Task: estimate the r2SCAN-D4/SMD//B3LYP-D4 with no outer waters result for the aqueous conversion of [WF3(OH)2(H2O)]⁻ (octahedral, triplet) to [WF3(OH)2]⁻ (trigonal bipyramidal, triplet) (reaction balanced with liquid water) (remark: not checked against measurements; a species may have a lower form).
Answer: standard Gibbs energy change at 25 °C 14.7 kJ/mol

Q: What does LC-ωPBE-D3(BJ)/SMD//B3LYP-D4 with no outer waters give for the aqueous conversion of [Cd(SO4)2(H2O)4]²⁻ (octahedral, singlet, ligand bound by 2 sulfuryl O) to [Cd(SO4)2(H2O)5]²⁻ (pentagonal bipyramidal, singlet, ligand bound by 2 sulfuryl O) (balanced by liquid water; ligand, in any protonation state: sulfate) (remark: not checked against measurements)?
A: The standard Gibbs energy change at 25 °C is 27.0 kJ/mol.

Q: What does ωB97M-V/SMD//B3LYP-D4 with 12 explicit outer waters and a learned potential's vibrations give for the aqueous conversion of [Si(C3H2O4)2(OH)2]²⁻ (octahedral, singlet, ligand bound by 4 carboxyl O) to [Si(C3H2O4)(C3H3O4)(OH)3]²⁻ (trigonal bipyramidal, singlet, ligand bound by 2 carboxyl O, protonated at carboxyl O) (balanced by liquid water; ligand, in any protonation state: malonate) (remark: not checked against measurements; unsure by about 10 kJ/mol)?
A: The standard Gibbs energy change at 25 °C is 35.0 kJ/mol.

Q: What does LC-ωPBE-D3(BJ)/SMD//B3LYP-D4 with no outer waters give for the aqueous conversion of [Sr(C6H5O2)(H2O)7]⁺ (square antiprismatic, singlet, ligand bound by 1 phenolic O, protonated at phenolic O) to [Sr(C6H5O2)(H2O)6]⁺ (dodecahedral, singlet, ligand bound by 1 phenolic O and 1 phenolic OH, protonated at coordinated phenolic O) (balanced by liquid water; ligand, in any protonation state: catecholate) (remark: not checked against measurements)?
A: The standard Gibbs energy change at 25 °C is -8.0 kJ/mol.

Task: estimate the LC-ωPBE-D3(BJ)/SMD//B3LYP-D4 with no outer waters result for the aqueous conversion of [Hf(C6H5O)(OH)(H2O)6]²⁺ (dodecahedral, singlet, ligand bound by 1 phenolic O) to [Hf(C6H5O)(OH)(H2O)4]²⁺ (octahedral, singlet, ligand bound by 1 phenolic O) (balanced by liquid water; ligand, in any protonation state: phenolate) (remark: not checked against measurements).
Answer: standard Gibbs energy change at 25 °C -11.9 kJ/mol

Task: estimate the ωB97M-V/SMD//B3LYP-D4 with 12 explicit outer waters and a learned potential's vibrations result for the aqueous conversion of [Zr(C2H3O2)(OH)(H2O)5]²⁺ (dodecahedral, singlet, ligand bound by 2 carboxyl O) to [Zr(C2H3O2)(OH)(H2O)4]²⁺ (pentagonal bipyramidal, singlet, ligand bound by 2 carboxyl O) (balanced by liquid water; ligand, in any protonation state: acetate) (remark: not checked against measurements; unsure by about 10 kJ/mol).
Answer: standard Gibbs energy change at 25 °C 7.0 kJ/mol

Q: What does ωB97M-V/SMD//B3LYP-D4 with 12 explicit outer waters and a learned potential's vibrations give for the aqueous conversion of [Cu(C4H2O4)(H2O)3]⁻ (tetrahedral, singlet, ligand bound by 1 carboxyl O) to [Cu(C4H2O4)(H2O)2]⁻ (T-shaped, singlet, ligand bound by 1 carboxyl O) (balanced by liquid water; ligand, in any protonation state: maleate) (remark: not checked against measurements; unsure by about 10 kJ/mol)?
A: The standard Gibbs energy change at 25 °C is 20.0 kJ/mol.

Q: What does r2SCAN-D4/SMD//B3LYP-D4 with no outer waters give for the aqueous conversion of [Hg(C2H3O2)2(H2O)2] (distorted seesaw, singlet, ligand bound by 2 carboxyl O) to [Hg(C2H3O2)2] (linear, singlet, ligand bound by 2 carboxyl O) (balanced by liquid water; ligand, in any protonation state: acetate) (remark: not checked against measurements)?
A: The standard Gibbs energy change at 25 °C is -6.9 kJ/mol.